Computed values

compound & space group & functional & states at the Fermi level [per eV per atom] \\
\hline
Fe$_{2}$Co$_{6}$Ca$_{3}$Sr$_{5}$O$_{24}$ & #1 & r2SCAN+U & 0.10 \\
In2Al & I4/mcm & r2SCAN & 0.41 \\
Ga$_{4}$Y$_{3}$ & #63 & r2SCAN & 0.50 \\
Ir$_{3}$Ca$_{2}$Ge$_{4}$ & #64 & r2SCAN & 0.57 \\
Ba2Sr2Cu3CoO12 & Pm & r2SCAN & 0.49 \\
CuPdY$_{2}$ & #123 & r2SCAN & 0.69 \\
CeUZn2Sb2O2 & P4mm & r2SCAN & 0.065 \\
Y$_{4}$BS$_{3}$ & #65 & r2SCAN & 0.25 \\
Zr2C & P42/mnm & r2SCAN & 0.65 \\
Ta$_{2}$Eu$_{3}$N$_{6}$ & #139 & r2SCAN & 0.71 \\
SnHf$_{4}$C$_{2}$Sb & #187 & r2SCAN & 0.45 \\
ZnIr$_{2}$Zr$_{3}$ & #51 & r2SCAN & 0.39 \\